Q: What does rev-vdW-DF2 give for the band of the C-C stretch of CH bonded to two C and Ru (the lower in wavenumber of 2 such; one mode per cell) at the reacting site before the step O-Ru(C5H5)(CO)2* + H2O → O-Ru(OH)(CO)2* + CpH (earlier: RuCpEt(CO)2 binds at O-H and loses Et as C2H6) on α-cristobalite SiO2(101) with 4.9 single silanols per nm² (1.6 nm² cell)?
A: The mean bond distance of the stretching bonds is 1.432 Å.

Task: estimate the binary-encounter-Bethe (BEB) theory on G0W0 levels//ωB97X-D3(BJ) result for gaseous TeCl(OiPr) (name: chloro(isopropoxo)tellurium) (remark: not checked against measurements).
Answer: total ionisation cross section σ_ion for 10 eV electrons 0.482 Å², total ionisation cross section σ_ion for 12 eV electrons 1.18 Å², total ionisation cross section σ_ion for 15 eV electrons 3.39 Å², total ionisation cross section σ_ion for 20 eV electrons 7.69 Å², total ionisation cross section σ_ion for 30 eV electrons 13.6 Å² and total ionisation cross section σ_ion for 50 eV electrons 18.2 Å²

Task: estimate the DD-r²SCAN result for the lutetium–vacancy complex (Lu_{Hf}–V_{O}) in monoclinic HfO2 (on the O site with 3 Hf neighbours at a mean 2.08 Å, net spin 0 μB at charge +1 and 1 μB at charge 0, in a metastable form at charge 0) (remark: from an extrapolated curve; such barriers missed their lab check, and real ones can be far lower).
Answer: height of the crossing point above the initial-state minimum in the configuration coordinate diagram, electron capture at q = +1 0.14 eV

Task: estimate the binary-encounter-Bethe (BEB) theory on G0W0 levels//ωB97X-D3(BJ) result for gaseous CrS2 (name: chromium disulfide) (remark: not checked against measurements; spin-contaminated).
Answer: total ionisation cross section σ_ion for 70 eV electrons 11.9 Å², total ionisation cross section σ_ion for 100 eV electrons 11.4 Å², total ionisation cross section σ_ion for 200 eV electrons 8.90 Å², total ionisation cross section σ_ion for 500 eV electrons 5.22 Å² and total ionisation cross section σ_ion for 1000 eV electrons 3.17 Å²

Q: What does PBEsol ΔSCF on r²SCAN+rVV10 geometries give for a surface Ir atom (bonded to 9 Ir, and to C of the adsorbate; 0.1 Å above the adsorbate-free surface's top heavy atom) beside reacted MgCp2 (split into C5H5Mg (on Ir) and C5H5 (on Ir)) on clean Ir(111) (coverage 0.98 per nm²) (remark: its lab check passed, but had no case like this; other products may be lower)?
A: The Ir 4f7/2 binding energy (referenced to the Fermi level, calibrated to one measured line) is 60.52 eV and the XPS chemical shift of Ir 4f7/2 from the substrate component is -0.29 eV.

Task: estimate the DD-r²SCAN result for Hf on Ga's site next to a vacancy of O in beta-Ga2O3 in C2/m (on the Ga site with 6 O neighbours at a mean 2.00 Å and the O site with 4 Ga neighbours at a mean 2.01 Å, net spin 1 μB at charge +2 and 0 μB at charge +1, in a metastable form at charge +2 and +1) (remark: one charge is never the lowest (negative U); the pair isn't bound at some charges; the host also self-traps holes; such values missed their lab check).
Answer: spectral width of the emission at T = 0 K (h⁺ capture, initial q = +1) 0.51 eV

Q: What does r²SCAN give for a Zn atom (neighbours O at 1.99, 2.05, 2.06 and 2.07 Å; H at 1.82 Å; nearest metal Zn at 2.89 Å; 1.82 Å from the defect) at interstitial H (charge -1; as H on metal; nearest metals Zn at 1.8 Å, In at 2.0 Å, Zn at 2.8 Å, Zn at 3.0 Å and In at 3.0 Å) in amorphous indium-zinc oxide (1:2 In:Zn) (remark: not checked against measurements; a learned potential made the glass; usually not the lowest form at this charge; without the cell's charged background, about 0.2 eV higher per unit of positive charge; with the core hole its sign may differ)?
A: The initial-state Zn 1s core-level binding energy shift relative to the Zn average in the defect-free film is -0.12 eV and the initial-state zinc 1s core-electron binding energy minus that of the same atom without the defect is -0.10 eV.

Q: What does HISS give for the nitrogen–nitrogen complex (N_{C}–N_{i}) in 4H-SiC in P63mc (on the quasi-cubic site of C, net spin 0 μB at charge +2 and 1 μB at charge +1) (remark: the pair isn't bound at some charges; such values missed their lab check)?
A: The vertical PL energy, conduction band electron captured by the defect at q = +2 is 2.50 eV, the E_opt (vertical), electron photoionization to the conduction band from charge +1 is 3.61 eV, the vertical emission energy for recombination of a valence band hole with the defect in charge state +1 is 0.07 eV and the vertical optical ionization energy, hole to the valence band, initial charge state +2 is 1.18 eV.

Task: estimate the PBEsol on HSE06 geometries result for the scandium–hydrogen complex (Sc_{Hf}–H_{i}) in HfZrO4 in Pc (polar orthorhombic phase, Hf and Zr in alternate (001) planes, charge +1, spin 1/2, about C1 symmetry, nucleus: Sc with 7 O at 2.05 to 2.32 Å and 1 H at 2.28 Å, part of the defect, 2.15 Å from the atom with the most spin).
Answer: spin-up minus spin-down electron count in the atom's Voronoi cell -0.011 electrons

Task: estimate the B3LYP-D4/C-PCM result for the third activated complex formed as water breaks the Si–N bond of Si(OH)3-NHSiF3 (a cluster mimicking silicon nitride) with the help of H3PO4 in an aqueous medium (3 further explicit waters, etchant at 1 mol/L, associative path; at this point: Si-N breaks).
Answer: internuclear distance of the scissile Si–N bond to the leaving group 2.291 Å and abs(ν_imag) 95 cm-1

Task: estimate the HSE06 ΔSCF on r²SCAN+rVV10 geometries result for a Cl atom (in Cl5W; bonded to W, and to Al of the surface; Cl-W 2.53 Å, Cl-surface Al 2.29 Å) of reacted WCl6 (split into Cl5OW (with O from the slab, on Al) and Cl (on Al)) on clean α-Al2O3(0001) surface (coverage 0.73 per nm²) (remark: its lab check passed, but had no case like this; other products may be lower).
Answer: EB(Cl 2p3/2) (adsorbate-free surface E_vac = 0, calibrated to one experimental line) 204.84 eV

Q: What does harmonic transition-state theory on optB88-vdW//rev-vdW-DF2 give for the reaction RuO(cymene)* → RuO* + cymene* on Ru(10-15) (cymene: p-cymene) (remark: the same calculation in rev-vdW-DF2 missed its lab check on barriers; a bond is so stretched that an adsorbate may be little more than its pieces)?
A: The lg(k_fwd/s⁻¹) at 200 °C is 10.9, the lg(k_fwd/s⁻¹) at 300 °C is 11.2 and the lg(k_fwd/s⁻¹) at 400 °C is 11.4.

Q: What does r²SCAN+rVV10 give for initially bare GaN(10-10), after adsorbing 6.1 Cl per nm² (0.99 nm² cell) (remark: a rebuilt layer, which a real surface needn't reach)?
A: The ⟨q_Bader⟩, added Cl, CN_Ga = 2 is -0.59 e and the mean Cl-Ga bond length for added chlorine bonded to 2 Ga is 2.372 Å.

Q: What does r²SCAN+rVV10 give for Nb_6/TaC(100) (clean surface) (lowest form found, unreacted with the surface) (remark: this method missed its lab check; the program warned about an electronic state)?
A: The average adatom–adatom binding energy per atom of the cluster, isolated-adatom reference (positive = attractive) is 1.59 eV, the reaction energy for cluster(N) → cluster(N−1) + isolated adatom, all adsorbed is 2.36 eV, the E/atom above the bulk metal is 0.84 eV, the Eb/n relative to isolated gas-phase atoms (positive = bound) is 5.92 eV, the ΔE of fission into supported clusters of size 4 and 2 is 1.66 eV and the ΔE of fission into supported clusters of size 3 and 3 is 3.36 eV.

Task: estimate the r²SCAN on r²SCAN+rVV10 geometries result for intact adsorbed Hf(NEtMe)4 on bare Mo(110) (coverage 0.65 per nm²).
Answer: post-adsorption work function φ 3.15 eV

Task: estimate the CCSD(T)//ωB97X-D3(BJ) result for the gas-phase ion-pair formation e⁻ + LaEt3 → LaEt2⁺ + C2H5⁻ + e⁻ (remark: not checked against measurements).
Answer: thermochemical reaction threshold ΔE(0 K) 7.58 eV

Task: estimate the PBEsol ΔSCF on r²SCAN+rVV10 geometries result for a surface Ti atom (bonded to 5 O, and to N of the adsorbate; 1.6 Å below the adsorbate-free surface's top heavy atom) beside intact adsorbed aniline on hydroxylated anatase TiO2(001) at a terminal OH coverage of 4.7 nm⁻² (coverage 0.78 per nm²) (remark: the real surface's full reconstruction is left out; less sure, as electrons probably drifted into a level that the hole pulls down; less sure for a transition metal in a compound).
Answer: XPS chemical shift of Ti 2p3/2 from the substrate component -0.18 eV

Q: What does LAK on r²SCAN geometries give for an O atom (bonded to 1 In, 1 Ga and 1 Zn; 3.54 Å from the defect) at an O vacancy (charge +2; the missing O was bonded to 2 Ga and 1 Zn; nearest metals Zn at 2.1 Å, Ga at 2.3 Å, Ga at 2.9 Å, Ga at 3.0 Å and Zn at 3.7 Å) in amorphous In-Ga-Zn oxide (In:Ga:Zn = 1:2:1) (remark: such values missed their lab check; a learned potential made the glass)?
A: The ¹⁷O quadrupole coupling constant (C_Q) is 4.94 MHz.

Task: estimate the rev-vdW-DF2 result for an ordered monolayer of the alcohol C12H26O (R-OH → RO* + H*, R = dodecyl, H* on a surface anion) on bare wurtzite ZnO(10-10) (2.98 molecules per nm², 1 per cell) (remark: this kind of calculation missed its lab check).
Answer: height of the monolayer's topmost atom above that of the uncoated surface, excluding hydrogen atoms 9.1 Å

Q: What does PBEsol on HSE06 geometries give for the lithium–fluorine complex (Li_{Zn}–F_{i}) in InGaZnO4 in P2/m (Ga and Zn ordered in rows, charge -1, spin 1/2, about C1 symmetry, nucleus: Ga with 4 O at 1.82 to 1.87 Å, 1.82 Å from the atom with the most spin) (remark: the isotropic part lacks core polarization)?
A: The isotropic hyperfine parameter a(⁶⁹Ga) is -68.9 MHz and the axial hyperfine coupling constant b of ⁶⁹Ga (with A∥ = a + 2b) is 1.57 MHz.

Q: What does DD-r²SCAN give for the aluminum–gallium complex (Al_{Zr}–Ga_{Zr}) in monoclinic ZrO2 in P21/c (in its lowest form at each charge) (remark: not checked against measurements)?
A: The algebraically smallest eigenvalue of Pij, the elastic dipole tensor, in the 0 charge state (positive if the crystal expands) is -14.2 eV, the median of the three elastic dipole tensor eigenvalues for the defect with charge 0 (positive when the crystal tends to expand) is -12.1 eV and the largest principal value of the elastic dipole tensor in charge state 0 (positive for lattice expansion) is 1.5 eV.

Q: What does rev-vdW-DF2 give for Al(acac)(CH3) on the Al-terminated NiAl(100) slab (acac: acetylacetonate) (remark: this method missed its lab check)?
A: The reaction energy to form it from solid aluminum and gaseous CH4, H2O and H2 is 1.12 eV.

Task: estimate the LDA on PBEsol geometries result for a random distribution of Cl on the Ir sublattice of IrAl in Pm-3m (11.8 per 100 lattice sites, or 24% of the Ir sites) (remark: the lattice partly rebuilt itself on relaxing; a cell changed shape, which a film might not allow; not fully relaxed).
Answer: DOS at EF 0.25 states/(eV atom)

Task: estimate the harmonic transition-state theory on optB88-vdW//rev-vdW-DF2 result for the reaction Rh(MeCp)(chd)* → Rh(cyclo[CH2CHCHCHCHCH])(MeCp)* + H* on Rh(111) precovered with 7.6 O per nm² (1.57 nm² cell, chd: 1,3-cyclohexadiene) (remark: the same calculation in rev-vdW-DF2 missed its lab check on clean surfaces' barriers; includes a transfer of charge that depends on the cell, and is probably overstated; the layer has a lower arrangement that the search missed; the layer rearranges into a higher form than its reference, and a lower one may exist; the search may have missed a lower arrangement of the layer; may be too fast, as any rise to the separated fragments isn't counted).
Answer: lg(k_fwd/s⁻¹) at 200 °C 6.1, lg(k_fwd/s⁻¹) at 300 °C 7.2 and lg(k_fwd/s⁻¹) at 400 °C 8.0